{"compound": "*CHOH → *HCO + *H on NbSi2(10-12) (Si-terminated)", "method": "harmonic transition-state theory on rev-vdW-DF2", "remark": "this method missed its lab check on barriers; the surface itself rearranges", "log10 of the forward rate constant in s⁻¹ (200 °C)": 9.7, "log10 of the forward rate constant in s⁻¹ (300 °C)": 10.3, "log10 of the forward rate constant in s⁻¹ (400 °C)": 10.8, "log10 of the backward rate constant in s⁻¹ (300 °C, per site at unit coverages)": 3.2}